compound & space group & case & method & result \\
\hline
Zr8Tc & C2/m & spin-orbit: if heavy & isotropic Eliashberg theory in r²SCAN & superconducting transition temperature from isotropic Eliashberg theory 3.6 K \\
rhombohedral CuSr$_2$Si & #160 & - & r²SCAN+rVV10 & compression modulus 26 GPa \\